1. SnPtO4, isolated sheet: HSEsol ionisation energy 8.62 eV
2. SrGaAlSe4 (#125), (100) facet, d_slab = 15.3 Å: DFT (LDA) ionisation energy 6.24 eV
3. KH2MnPO5 (#31), (100) facet, d_slab = 5.7 Å: hybrid DFT (HSE06) (remark: not the ground state) ionisation energy 5.69 eV
4. Hg3ZnSe4 (I-42m), (100) surface, 6.0 Å film: DFT (PBEsol) ionisation energy 5.85 eV
5. IrF4 (Fdd2), (100) surface, 11.7 Å film: hybrid DFT (HSE06) ionisation energy 7.61 eV
6. VSn2PtS8 (Cm), sheet, 1 layer: HSE06+D3(BJ) (remark: doubtful: this k-mesh is coarse for a metal) ionisation energy 6.63 eV
7. RhNiP (P4/nmm), (100) surface, 5.2 Å film: BEEF-vdW ionisation energy 5.15 eV
8. BaNiF6 (#166), (11-20) facet, d_slab = 11.0 Å: hybrid DFT (HSE06) ionisation energy 10.45 eV
9. WMo4S4Se6 (#8), isolated sheet, layer number N = 1: rVV10 (remark: doubtful) ionisation energy 5.76 eV
10. orthorhombic BeSiN2 (#33), (010) facet, d_slab = 11.5 Å: DFT (r2SCAN) ionisation energy 6.55 eV
11. ZrSnS4 (#12), isolated sheet, 2-layer-thick film: TASK ionisation energy 7.13 eV
12. Ga3BN2P2 (#156), (11-20) facet, d_slab = 8.3 Å: r2SCAN+SOC ionisation energy 5.18 eV
13. KNa2VO4, (100)-cut slab, ~14 Å thick, indexed on the ordered crystal's axes: DFT (LDA) ionisation energy 6.33 eV
14. InAl3PAs3 (P3m1), (11-20) surface, 4.0 Å film: N12 ionisation energy 5.40 eV
15. HoOH (F-43m), (110) surface, 5.5 Å film: DFT (r2SCAN) ionisation energy 4.47 eV
16. WMoS3Se, neutral S_W in a sheet, 36-atom host supercell: DFT (r2SCAN) (remark: doubtful) ionisation energy 5.64 eV
17. Ag2GeSSe2 (Cmc21), (100) surface, 6.1 Å film: DFT (PBEsol) ionisation energy 5.45 eV
18. ordered In0.5Al0.5Se (#140), (100) facet, d_slab = 4.1 Å: HSE12 (remark: doubtful: this k-mesh is coarse for a metal) ionisation energy 5.91 eV
19. Ag2SiAs2 (#122), (110) facet, d_slab = 9.6 Å: r2SCAN+D3(BJ)-ATM ionisation energy 5.21 eV
20. CaY2Se4 (#74), (110) facet, d_slab = 5.8 Å: DFT (PBEsol) ionisation energy 5.40 eV
21. Na4UO5 (I4/m), (001) surface, 4.6 Å film: TASK ionisation energy 4.08 eV
22. GaAl4P2As3 (#119), (100) facet, d_slab = 5.9 Å: GAM ionisation energy 5.32 eV
23. ordered MoSe1.6Te0.4, isolated sheet: HSE06@PBE ionisation energy 5.27 eV
24. Pb3S2Br2 (C2/m), (001) surface, 7.6 Å film: DFT (LDA) ionisation energy 5.80 eV